Computed values

We ran r2SCAN on the S_{N} defect in β-silicon nitride (charge state +1, at the N site with 3 Si neighbors at 1.73 Å) (remark: such values missed their lab check) and found that its initial-state E_B(defective) − E_B(pristine) for N 1s, averaged over 5 atoms 2.9 Å from the defect center is 0.66 eV and its initial-state E_B(defective) − E_B(pristine) for N 1s, averaged over 6 atoms 3.0 Å from the defect center is 0.67 eV.
We ran r2SCAN on HSE06 geometries on the P_{O} defect in α-alumina (charge 0, spin 1/2, about C2 symmetry, nucleus: O with 4 Al at 1.81 to 2.12 Å, 2.79 Å from the atom with the most spin, mean of 2 alike) and found that its quadrupolar coupling constant χ of oxygen-17 is 2.14 MHz and its Voronoi atomic spin population ρ is 0.010 electrons.
We ran r2SCAN on the As_{Al} defect in AlSb (aluminum antimonide) (electrically neutral) and found that its smallest eigenvalue of the on-site force-constant matrix of As is 6.8 eV/Å², its on-site IFC of As (intermediate axis) is 6.9 eV/Å² and its on-site IFC of As (stiffest axis) is 7.2 eV/Å².
We ran RPBE on diffusion of the Si self-interstitial along the (103)[010] symmetric tilt grain boundary in C11b WSi2 (remark: not checked against measurements) and found that its ΔE_m ([010]) is 0.52 eV, its ΔE_m ([-301]) is 1.93 eV, its migration barrier along the easiest direction, referenced to bulk is 0.12 eV and its migration barrier in the easiest direction minus the bulk's, plus the segregation energy is -1.61 eV.
When bond scission in CCHCHC* to give CHCHC* and a carbon adatom on Ir(111) with a pre-existing oxygen adlayer of 3.9 atoms per nm² (1.03 nm² surface supercell) is calculated with r2SCAN+rVV10//rev-vdW-DF2 (remark: not checked against measurements), the energy change of the surface reaction, each species adsorbed on its own is 0.76 eV.
We ran LAK with a full core hole on r2SCAN geometries on a random O atom in low-density a-InGaZnO₄ (ρ = 5.24 g/cm³) (no defects) (remark: such values missed their lab check; a learned potential made the glass) and found that its centre of gravity of the oxygen K-edge absorption spectrum in the range 528–548 eV (broadened by 1 eV, calibrated to the experimental ZnO peak), mean for the 3 sites with 2 Ga and 1 Zn nearest neighbours is 538.67 eV, its centre of gravity of the oxygen K-edge absorption spectrum in the range 528–548 eV (broadened by 1 eV, calibrated to the experimental ZnO peak), mean for the 3 sites with 2 In and 2 Zn nearest neighbours is 538.39 eV, its centre of gravity of the oxygen K-edge absorption spectrum in the range 528–548 eV (broadened by 1 eV, calibrated to the experimental ZnO peak), mean for the 3 sites with 1 In and 2 Ga nearest neighbours is 538.39 eV and its normalized first moment of the O K-edge absorption spectrum over 528–548 eV (1 eV broadening, calibrated to the measured ZnO peak, 8-site average for O bound to 1 In, 1 Ga and 1 Zn) is 538.36 eV.
When layered hexagonal (held flat) Al0.75Sc0.25N with Lu on 8.33% of the cation sites (stress-free, one quasi-random Al32Sc12Lu4N48 cell) is calculated with HSE06 on r2SCAN+rVV10 geometries (remark: this method missed its lab check), the calculated bandgap energy (counting any defect levels) is 2.80 eV.
We ran r2SCAN on the Naᵢ defect in α-quartz germanium dioxide (P3₁21) (remark: this charge state isn't settled) and found that its distance between Na and its nearest neighbor O in the 0 charge state is 2.16 Å.
When Cu self-diffusion along the coincidence interface of Cu(111) with Al-terminated wurtzite AlN(0001) (13:9 lattice match, 13.9° rotation, strains of -2.2% and -2.2% in AlN) is calculated with PBEsol (remark: the same calculation in r2SCAN missed its lab check; an idealized interface), the activation enthalpy of diffusion in the [-101] direction, including any defect formation enthalpy is 1.93 eV, the activation enthalpy of diffusion in the [1-21] direction, including any defect formation enthalpy is 1.93 eV and the activation energy in the easiest direction minus the bulk value is -0.14 eV.
We ran LC-ωPBE-D3(BJ)/SMD//B3LYP-D4 with no outer waters on the aqueous conversion of [Mn(NH2OH)(OH)(H2O)4]⁺ (octahedral, sextet, ligand bound by 1 amine N, protonated at O on N) to [Mn(NH2O)(H2O)4]⁺ (trigonal bipyramidal, sextet, ligand bound by 1 O on N) (balanced by liquid water; ligand, in any protonation state: hydroxylamine) (remark: not checked against measurements) and found that its standard free energy change ΔG° at 25 °C is 23.4 kJ/mol.
We ran r2SCAN+rVV10 on an R-type H-MoTe₂ homobilayer undergoing interlayer translation from AbA BcB to AbA CaC registry (0.5 GPa out-of-plane compression, bottom-to-top site notation, anions capitalized) (remark: this method missed its lab check) and found that its Frenkel–Kontorova width of a shear-type domain wall is 3.29 nm.
When the reaction [C11H19O2]* + Hf(NMe2)4 → NMe2* + [C11H19O2]Hf(NMe2)3 (Hf(NMe2)4 = tetrakis(dimethylamido)hafnium) at a full inhibitor layer of 2,2,6,6-tetramethyl-3,5-heptanedione (enol) (bound by Hthd + OH* → C11H19O2* + H2O; 1.4 per nm²) on amorphous SiO₂ with 4.1 OH per 100 Å² of surface (10 Pa gas pressure, 1.45 nm² cell) is calculated with transition-state theory on r2SCAN+rVV10 (remark: not checked against measurements; a higher saddle may lie on the way; one patch of a glass that a learned potential made; the reference layer relaxed to a lower form; the slab has a lower form; with estimated vibrations), the log10 A (s⁻¹), reaction from the adsorbed state, 250 °C is 9.9 and the lg(k/s⁻¹) for the reaction starting from the adsorbed state, 250 °C is -21.7.
We ran r2SCAN on an O atom (bonded to 4 In; 2.41 Å from the defect) at an O vacancy (charge +2; the missing O was bonded to 3 In and 1 Zn; nearest metals In at 2.2 Å, In at 2.2 Å, In at 2.4 Å, Zn at 2.9 Å and In at 3.6 Å) in amorphous multicomponent oxide with In, Ga and Zn cations in a mole ratio of 2:1:1 (remark: such values missed their lab check; a learned potential made the glass; includes a lasting rearrangement of the glass) and found that its ¹⁷O quadrupole coupling C_Q (eQV_zz/h) is 3.95 MHz and its electric field gradient asymmetry parameter is 0.68.
When an As dangling bond (backed by one Al, one Ga and one In) with added OH near the interface of Al2O3 on As-terminated In0.5Ga0.5As(001) (0.8 Å into the In0.5Ga0.5As from interface 2, the lower As-terminated (001) face of In0.5Ga0.5As against Al2O3) is calculated with r2SCAN (remark: one site in one model; the defect moves or rebonds away from this site; the site was built around H, so may be tight; a lower structure may be missing; the passivant doesn't stay bonded at the defect; not checked against measurements), the passivation reaction energy (negative if exothermic) exchanging atoms with O2 molecules and H2 molecules (Fermi level at mid-gap of In0.5Ga0.5As) is -3.06 eV and the passivation reaction energy (negative if exothermic) from H2O, releasing 1/2 H2 (Fermi level at mid-gap of In0.5Ga0.5As) is -0.57 eV.
We ran a collision-limit estimate on PBE0-D3(BJ) on the gas-phase reaction Ge(iPr)4 → Ge(iPr)3 + iPr (remark: not checked against measurements) and found that its log10 k_∞ (s⁻¹), upper bound, 200 °C is -9.6, its log10 k_∞ (s⁻¹), upper bound, 300 °C is -4.2 and its log10 k_∞ (s⁻¹), upper bound, 400 °C is -0.4.
When an O atom (bonded to 4 Al at 1.87 to 2.05 Å; 3.7 Å into the amorphous Al2O3 from the electrode's outer plane) in a stack of amorphous Al₂O₃ layer contacted on both sides by W(110) is calculated with r2SCAN ΔSCF (remark: atoms' shifts narrowly missed their lab check; one small model of the interface; the stack has a lower, rebuilt form; the oxide's binding energies are probably too high), the XPS binding energy of O 1s with respect to the Fermi level, calibrated to a single experimental line is 532.18 eV.
When an O atom (bonded to 2 Si at 1.65 to 1.68 Å with an angle of 131°; 3.2 Å from the defect's centre; 1.4 Å into the amorphous SiO2 from the Si/SiO2 interface at the channel's upper face) at a Si dangling bond (backed by three Si) (charge 0; spin moment 1 μB; 0.7 Å into the Si from the Si/SiO2 interface at the channel's upper face) in a stack of La-doped HfO₂/SiO₂ gate stack on Si(001) is calculated with HSE06 (remark: one small model of the interface), the oxygen partial atomic charge (IAO scheme, ground state) is -0.89 e.
We ran ωB97M-V//ωB97X-D3(BJ) on the gas-phase dissociative electron attachment e⁻ + Al(vinyl) → Al + C2H3⁻ (remark: not checked against measurements) and found that its thermochemical threshold at 0 K is 2.79 eV.
When the reaction SiH2* → SiH* + H* on Si-terminated HfSi(210) (axes b < c < a) is calculated with rev-vdW-DF2 (remark: this method missed its lab check), the activation energy from the adsorbed reactant is 0.57 eV.
When molybdenum (110) substrate carrying an adsorbed layer of atomic zinc (1.12 nm² surface supercell) is calculated with r2SCAN+rVV10//rev-vdW-DF2 (remark: not checked against measurements; lies above a mixture of thinner and denser layers in rev-vdW-DF2), the mean adsorption energy per adsorbate at 2.7 per nm² (negative values mean binding) is -2.06 eV, the mean adsorption energy per adsorbate at 5.3 per nm² (negative values mean binding) is -2.19 eV, the mean adsorption energy per adsorbate at 8.0 per nm² (negative values mean binding) is -2.25 eV and the mean adsorption energy per adsorbate at 10.7 per nm² (negative values mean binding) is -2.33 eV.
We ran B3LYP-D4/C-PCM on the aqueous cleavage of the Si-O bond of SiF-O at a corner of the cube Si8O12, whose other corners bear H (a cluster model of SiO2) by H3PO4 (3 additional explicit water molecules, 1 M etchant, associative mechanism) (remark: this method missed its lab check) and found that its rise in G at 25 °C evaluated between the same two points as the ωB97M-V barrier is 63.1 kJ/mol.
When the gas-phase ligand exchange Ir(EtCp)(cod) + Al(CH3)3 → Ir(CH3)(cod) + Al(EtCp)(CH3)2 (cod: 1,5-cyclooctadiene) is calculated with PBE0-D3(BJ)//ωB97X-D3(BJ) (remark: not checked against measurements), the 298 K reaction enthalpy is 174.4 kJ/mol.
When the C_{O} defect in ferroelectric orthorhombic hafnium oxide (net charge +3, electron spin 1/2, host O site with 4 bonds to Hf averaging 2.18 Å, symmetry close to C1) is calculated with PBEsol on HSE06 geometries (remark: the electron may be partly the host's own), the total net spin on carbon atoms is 0.52 electrons, the total net spin on hafnium atoms is 0.17 electrons and the total net spin on oxygen atoms is 0.30 electrons.
We ran r2SCAN+rVV10 on cubic zinc-blende Al₀.₇₅Sc₀.₂₅N with 8.33% of the cations substituted by Y (cell and ions relaxed to zero stress, single Al₃₂Sc₁₂Y₄N₄₈ SQS cell) and found that its effective coordination number around Al is 4.0, its average bond distance of Al to its bonded neighbors is 1.916 Å, its effective coordination number around Sc is 4.0, its average bond distance of Sc to its bonded neighbors is 2.074 Å, its effective coordination number around Y is 4.0 and its average bond distance of Y to its bonded neighbors is 2.204 Å.
When a neutral C atom on Ge's site in clean germanium (001) 2×1 surface under an equibiaxial in-plane strain of −3.0% (surface cell area 1.20 nm²) is calculated with HSE06-D3(BJ)//r2SCAN+rVV10 (remark: r2SCAN+rVV10 missed its lab check; includes a rearrangement of the surface), the E_seg, 9th → 2nd layer (negative if favorable) is -0.24 eV.
We ran ωB97M(2) with measured sublimation enthalpies and rev-vdW-DF2's formation energy of the solid on the reaction Mo((CH3)3CN)2(N(CH3)2)2(g) + 2 SiH4(g) → MoSi2(s) + (CH3)3CNH2(g) + CH3C(CH2)CH3(g) + 2 CH3NCH2(g) + 3 H2(g) + NH3(g) (remark: the same calculation in ωB97M-V missed its lab check) and found that its ΔH_r at 298 K is -0.87 eV.
We ran r2SCAN+rVV10 on a single Cu adatom at an A-type step on Cu(111) with Zn in every other edge site (remark: the added element's arrangement is assumed) and found that its ΔE(terrace → step foot) is -0.671 eV.
We ran LAK + Boltzmann transport with a constant mean free path on hexagonal Sc₅Sn₃ (P6₃/mcm) (r2SCAN-relaxed structure) (remark: the same calculation in r2SCAN missed its lab check) and found that its apparent carrier conc. n_Hall at 295 K (from magnitude of avg. R_H) is 1.10 ×10²² cm⁻³ and its Hall mobility at 295 K divided by the mean free path in nm is 1.62 cm2/V·s.
When Cl_ads on free-standing monolayer puckered SnS is calculated with dielectric-dependent range-separated hybrid r2SCAN, the equilibrium charge state at midgap is -1 e, the upper limit of the stable charge-state range is 1 e and the most negative thermodynamically stable charge is -1 e.
When interstitial Rh in wurtzite GaN (P63mc) (net spin 1 μB at charge +2 and 2 μB at charge +1) is calculated with HISS (remark: such barriers missed their lab check, and real ones can be far lower), the classical activation energy for electron capture at charge +2, from the CC diagram is 0.57 eV, the nonradiative electron capture barrier in the Marcus approximation, charge state +2 before capture is 0.54 eV and the Marcus barrier for valence-band hole capture by the +1 charge state is 0.18 eV.
We ran ωB97M-V//ωB97X-D3(BJ) on gaseous SbI2 (name: antimony diiodide) (remark: a ground state's spin is unsure) and found that its change in anion energy upon geometry optimization from the neutral structure is -0.15 eV.
We ran PBEsol on HSE06 geometries on Ge on Si's site next to a vacancy of Si in diamond cubic Si (Fd-3m) (charge +1, spin 1/2, about Cs symmetry, nucleus: Ge with 3 Si at 2.40 to 2.44 Å, part of the defect, 3.78 Å from the atom with the most spin) (remark: sensitive to the k-mesh) and found that its Voronoi atomic spin population ρ is 0.078 electrons.